| Crystal | Symmetry | System | Functional | Result |
|---|---|---|---|---|
| InGa2Sb3 | Imm2 | - | PBEsol | longest distance from Sb to its first shell of neighbours 2.819 Å |
| Ga2AsSb | Pmm2 | -1% (001) biaxial strain | PBE | longest distance from Sb to its first shell of neighbours 2.677 Å; strain normal to the (001) plane 0.868 % |
| In5PAs2Sb2 | Imm2 | -1.5% (001) biaxial strain | PBE | longest distance from Sb to its first shell of neighbours 2.848 Å; strain normal to the (001) plane 1.544 % |
| orthorhombic ZnSb | Pbca | at 6 GPa | PBEsol | longest distance from Sb to its first shell of neighbours 2.790 Å; change in volume -8.353 % |